{"formula": "As1 I1 Lu1 Rb1", "sg": "R3m, no. 160", "case": "at 1 GPa", "xc": "PBE+D3(BJ)", "volume per atom [A^3/atom]": 32.3}
{"formula": "Ge1 Nb2 Ni3", "sg": "P63/mmc, no. 194", "xc": "PBE", "volume per atom [A^3/atom]": 13.6}
{"formula": "CsOs2O6", "sg": "Fd-3m", "case": "at 6 GPa", "xc": "MACE-MPA-0 (machine-learned potential)", "volume per atom [A^3/atom]": 14.4}
{"formula": "VHfZrNbO8", "sg": "I-4", "xc": "PBEsol", "volume per atom [A^3/atom]": 10.6}